Computed values

When CH3Cl (space group Cmc21) (pressurized to 4.5 GPa) is calculated with LDA, the calculated E_g^dir is 5.385 eV.

When NbPd2 (space group Immm) (at 9 GPa) is calculated with r²SCAN, the atomic volume is 15.0 Å3/atom.

We ran TM on Pt2 Ta5 V1 (space group P-4m2) (↑↓↑↓ spin stacking of (100) planes) (remark: doubtful: it includes the strain energy of another functional's geometry) and found that its total energy referenced to the ferromagnetically initialised calculation is 20.93 meV per V atom.

When Li1 Se2 V1 (space group R3m) (biaxially strained by +0.75% in the (0001) plane) is calculated with LDA, the atomic volume is 16.1 Å3/atom.